Computed values

HSE06 on r2SCAN geometries run on amorphous ternary oxide containing gallium and zinc in a mole ratio of 1 to 2, Zn atom (bonded to 3 O; to 4 O without the defect; 2.79 Å from the defect) at an O vacancy (charge +2; the missing O was bonded to 1 Ga and 3 Zn; nearest metals Zn at 2.3 Å, Zn at 2.8 Å, Zn at 3.3 Å, Zn at 3.3 Å and Zn at 3.6 Å) (remark: such values missed their lab check; a learned potential made the glass; includes a lasting rearrangement of the glass) finished: C_Q (e²qQ/h) of ⁶⁷Zn = 53.0 MHz
r²SCAN run on amorphous ternary oxide containing gallium and zinc in a mole ratio of 1 to 5, Zn atom (bonded to 4 O; to 5 O without the defect; 2.38 Å from the defect) at an O vacancy holding one H (charge +1; as H on metal; the missing O was bonded to 4 Zn; nearest metals Zn at 1.9 Å, Zn at 2.0 Å, Zn at 2.0 Å, Zn at 2.4 Å and Zn at 3.1 Å) (remark: such values missed their lab check; a learned potential made the glass) finished: C_Q (e²qQ/h) of ⁶⁷Zn = 17.3 MHz, electric-field-gradient (EFG) asymmetry η = 0.19